First-principles data

According to MACE-MPA-0 (machine-learned potential), the (010) surface of YIn2Cu3O6 (C2/m) (15.2 Å film) has an E_surf of 0.77 J/m2. According to PBE, an antimony atom occupying a silicon lattice site (site 2 of 3) in ordered PdGe0.25Si0.75 (No. 6) (-3% biaxial strain in the (010) plane (indexed on the ordered cell), 16.7% Sb doping) has a lattice constant a of 5.508 Å, a length of lattice vector b of 3.799 Å, a cell parameter along the c axis of 6.042 Å, a mean distance between the dopant and its 8 nearest neighbours of 2.749 Å and a relative change in mean atomic volume of 4.191 %. According to PBE, Rb4F2BrCl (P4/m) has a calculated E_gap of 3.66 eV. At the r2SCAN level, Zr substituting for Ti (next to 3 Ge and 7 Si) in Ti2GeSi3 (C2) (1 in 12) shows a mean density of states in a window of roughly ±0.4 eV centred on E_F of 0.334 states/eV per atom. According to HSEsol, the (100) LiCuBr2 surface (No. 31) (d_slab = 4.0 Å) has a valence band maximum below the vacuum level of 6.56 eV. According to PBE, the (110) Fe2CoNi surface (No. 123) (d_slab = 4.1 Å) has a mean density of states in a window of roughly ±0.2 eV centred on E_F of 0.752 states/eV per atom, a spin polarization near E_F of -61.63 % and a max. atomic spin moment m_s of 2.928 Bohr magnetons. According to PBEsol, a nitrogen atom occupying an oxygen lattice site in zinc oxide (N doping level: 12.5%) has a lattice constant a of 3.216 Å, a cell parameter along the c axis of 5.243 Å, a mean distance between the dopant and its 4 nearest neighbours of 1.927 Å and a relative change in mean atomic volume of -0.262 %. At the MACE-MPA-0 (machine-learned potential) level, CsRb2TaO8 (No. 121) shows a ΔH_f of -1.61 eV atom⁻¹. At the PBE+D3(BJ) level, a free-standing 2D crystal of ordered WSe1.5S0.5 (No. 8) (layer number N = 1) shows a cleavage energy E_cl of 0.57 J/m2. At the r2SCAN level, the (0001) Pt2Bi3Sb surface (No. 148) (d_slab = 4.0 Å) (remark: doubtful) shows a mean density of states in a window of roughly ±0.2 eV centred on E_F of 0.317 states/eV per atom. According to PBEsol, a neutral As-on-Ga antisite (next to 2 As and 2 P) in In2Ga3P2As3 (Cm) (30-atom cell, from the pure elements) (remark: doubtful) has a defect formation enthalpy ΔH_f of 1.94 eV. At the PBE+D3(BJ) level, a neutral aluminum-on-gallium antisite in CuAu-ordered Al0.5Ga0.5As (32-atom host supercell, chemical potentials taken from the elemental phases) (remark: doubtful: it includes the strain energy of another functional's geometry) shows a defect formation enthalpy ΔH_f of -0.22 eV. According to PBE, the (11-20) Al2AsBi surface (No. 156) (d_slab = 8.6 Å) has an E_surf of 0.33 J/m2. At the r2SCAN level, Sn substituting for Si (next to 4 Si and 4 Zr) in ZrSi2 (Cmcm) (under +1.2% of biaxial strain in the (001) plane, 1 in 20) shows a mean density of states in a window of roughly ±0.4 eV centred on E_F of 0.235 states/eV per atom. According to PBE, the (11-20) surface of PdNi (P-6m2) (6.8 Å film) has a magnetic moment of 0.54 Bohr magnetons per atom. According to PET-OMat-S+D3(BJ) (machine-learned potential), a neutral magnesium vacancy defect in Li2MgPb (No. 194) (24-atom host supercell, chemical potentials taken from the elemental phases) has a defect formation enthalpy ΔH_f of 0.87 eV.